Simulation summary

Task: estimate the r²SCAN+D3(BJ)-ATM result for an In substitutional on Ge (In_Ge) in zirconium germanate (ZrGeO4) (P4/nbm, no. 125) (1 out of 4).
Answer: M_tot per cell 1 μB and largest single-site spin moment (m_max) 0.107 μB

Q: What does PBE give for a Si substitutional on Al (Si_Al) in calcite-type aluminum orthoborate (1 out of 8)?
A: The M_tot per cell is 0.998 μB and the largest single-site spin moment (m_max) is 0.365 μB.

Q: What does PBE give for a Mn substitutional on Ga (Mn_Ga) in wurtzite gallium nitride (P63mc, no. 186) (1 out of 18)?
A: The M_tot per cell is 4 μB and the largest single-site spin moment (m_max) is 3.418 μB.

Q: What does WC give for Bi substituting for Ge (site 1 of 5) in Ge5SiN8 (Pm) (1 in 10) (remark: doubtful)?
A: The M_tot per cell is 0.347 μB and the largest single-site spin moment (m_max) is 0.050 μB.

Task: estimate the PBE result for a neutral O-site vacancy (v_O) in scheelite lutetium orthovanadate (24-atom simulation cell).
Answer: M_tot per cell 1.998 μB

Task: estimate the PBE0 result for an I substitutional on Se (I_Se) in W2S3Se (Pmn21, no. 31) (1 out of 4) (remark: doubtful).
Answer: M_tot per cell 1 μB

Q: What does LDA give for an As substitutional on S (As_S) (next to 3 Ti) in SnTiS4 (P-3m1, no. 164) (6.25% As-doped) (remark: doubtful)?
A: The M_tot per cell is 0.000 μB and the largest single-site spin moment (m_max) is 0.000 μB.

Q: What does LDA give for N substituting for O (site 2 of 3) in GeSi2O6 (C2) (4.17% N)?
A: The M_tot per cell is 1 μB and the largest single-site spin moment (m_max) is 0.825 μB.

Task: estimate the HSE06 result for Ge substituting for As (next to 1 Ga and 3 In) in In2Ga2PAs3 (R3m) (16.7% Ge) (remark: doubtful).
Answer: M_tot per cell 0.000 μB and largest single-site spin moment (m_max) 0.000 μB

Task: estimate the r2SCAN result for an Au substitutional on Cd (Au_Cd) in a sheet of cadmium bromide (CdBr2) (1 out of 12).
Answer: M_tot per cell 1 μB and largest single-site spin moment (m_max) 0.404 μB

Task: estimate the LDA result for a neutral Sn-site vacancy (V_Sn) in Cd2SnGeO6 (R3, no. 146) (40-atom simulation cell) (remark: doubtful: the moment doesn't fit the electron count, so bands are partly filled on this k-mesh).
Answer: M_tot per cell 3.868 μB and largest single-site spin moment (m_max) 0.495 μB

Q: What does PBE give for a neutral S-site vacancy (V_S) (next to 3 Cr and 1 Cu) in CuAlCr4S8 (F-43m, no. 216) (28-atom simulation cell) (remark: doubtful: the moment doesn't fit the electron count, so bands are partly filled on this k-mesh)?
A: The M_tot per cell is 25.25 μB and the largest single-site spin moment (m_max) is 3.015 μB.

Task: estimate the LDA result for the neutral Nb self-interstitial (Nb_i) in NaLiNb2O6 (R3, no. 146) (40-atom simulation cell).
Answer: M_tot per cell 1 μB and largest single-site spin moment (m_max) 0.202 μB

Task: estimate the PBEsol result for a neutral N vacancy (next to 4 In) in InAlN2 (P3m1) (32-atom cell) (remark: doubtful: the moment doesn't fit the electron count, so bands are partly filled on this k-mesh).
Answer: M_tot per cell 0.559 μB and largest single-site spin moment (m_max) 0.053 μB

Q: What does PBE+D3(BJ) give for a neutral S-site vacancy (V_S) in HfSSe (P-3m1, no. 164) (24-atom simulation cell) (remark: doubtful: the cell isn't fully relaxed)?
A: The M_tot per cell is 1.55 μB and the largest single-site spin moment (m_max) is 0.218 μB.

Task: estimate the PBEsol result for the neutral Ti self-interstitial (Ti_i) in ZrTi3O8 (P2, no. 3) (24-atom simulation cell) (remark: doubtful).
Answer: M_tot per cell 0.406 μB and largest single-site spin moment (m_max) 0.137 μB

Task: estimate the LDA result for P substituting for O (site 8 of 8) in Hf3ZrO8 (P1) (1 in 16).
Answer: M_tot per cell 1 μB and largest single-site spin moment (m_max) 0.299 μB

Task: estimate the LDA result for a Zn substitutional on Ga (Zn_Ga) (next to 1 Ga and 3 Se) in Ga2SeS (P-6m2, no. 187) (1 out of 16) (remark: doubtful).
Answer: M_tot per cell 0.183 μB and largest single-site spin moment (m_max) 0.034 μB

Q: What does r²SCANh+D4 give for a neutral Cu-on-In antisite (Cu_In) in 2H-copper indium oxide (P63/mmc, no. 194) (32-atom simulation cell)?
A: The M_tot per cell is 2 μB and the largest single-site spin moment (m_max) is 0.868 μB.

Task: estimate the r2SCAN result for a neutral Cu vacancy (4-fold site) in Cu3In2AlO6 (C2/m) (36-atom cell).
Answer: M_tot per cell 1 μB and largest single-site spin moment (m_max) 0.178 μB

Task: estimate the r2SCAN result for a P substitutional on O (P_O) (next to 1 Ge, 1 Si and 1 Sn) in Sn2SiGeO8 (Immm, no. 71) (1 out of 16).
Answer: M_tot per cell 1 μB and largest single-site spin moment (m_max) 0.427 μB

Q: What does PBEsol give for a Se substitutional on Cl (Se_Cl) (site 2 of 3) in Cs6Cl5Br (Cmmm, no. 65) (20% Se-doped) (remark: doubtful: the moment doesn't fit the electron count, so bands are partly filled on this k-mesh)?
A: The M_tot per cell is 0.667 μB and the largest single-site spin moment (m_max) is 0.246 μB.

Task: estimate the PBE result for Si substituting for Ga in ScGaAl2O6 (R3) (1 in 4) (remark: doubtful).
Answer: M_tot per cell 0.483 μB and largest single-site spin moment (m_max) 0.074 μB

Task: estimate the PBE result for a N substitutional on S (N_S) (next to 4 Hg) in HgZnSTe (R3m, no. 160) (1 out of 8) (remark: doubtful: the moment doesn't fit the electron count, so bands are partly filled on this k-mesh).
Answer: M_tot per cell 0.635 μB and largest single-site spin moment (m_max) 0.081 μB

Task: estimate the LDA result for a Sb substitutional on Zn (Sb_Zn) (site 1 of 2) in 4H-zinc sulphide (P63mc, no. 186) (1 out of 16).
Answer: M_tot per cell 0.926 μB and largest single-site spin moment (m_max) 0.468 μB

Task: estimate the PBE+D3(BJ) result for a Sc substitutional on Mo (Sc_Mo) (site 2 of 3) in WMo3S8 (P1, no. 1) (1 out of 12) (remark: doubtful).
Answer: M_tot per cell 0.418 μB and largest single-site spin moment (m_max) 0.051 μB

Q: What does PBEsol give for a neutral Mn-site vacancy (V_Mn) in a sheet of MnBi2Te4 (+0.8% in-plane biaxial strain, 28-atom supercell)?
A: The M_tot per cell is 13 μB and the largest single-site spin moment (m_max) is 3.790 μB.

Task: estimate the PBEsol result for a neutral O vacancy (site 3 of 4) in BaSrTi2O6 (P4mm) (30-atom cell) (remark: doubtful: the moment doesn't fit the electron count, so bands are partly filled on this k-mesh).
Answer: M_tot per cell 0.849 μB and largest single-site spin moment (m_max) 0.122 μB

Q: What does PBE+D3(BJ) give for a Sb substitutional on Se (Sb_Se) in Mo2S3Se (Pmm2, no. 25) (1 out of 4) (remark: doubtful: the moment doesn't fit the electron count, so bands are partly filled on this k-mesh)?
A: The M_tot per cell is 0.809 μB and the largest single-site spin moment (m_max) is 0.105 μB.

Task: estimate the LDA result for N substituting for O (next to 2 Nb) in K2SbNbO6 (Amm2) (16.7% N).
Answer: M_tot per cell 1 μB and largest single-site spin moment (m_max) 0.575 μB

Task: estimate the PBE result for the neutral C self-interstitial (C_i) in SnSi5C6 (P3m1, no. 156) (36-atom simulation cell).
Answer: M_tot per cell 2 μB and largest single-site spin moment (m_max) 0.242 μB

Task: estimate the PBEsol result for a P substitutional on S (P_S) (4-fold site) in dicesium trisulfide (Cs2S3) (Cc, no. 9) (1 out of 18).
Answer: M_tot per cell 1 μB and largest single-site spin moment (m_max) 0.228 μB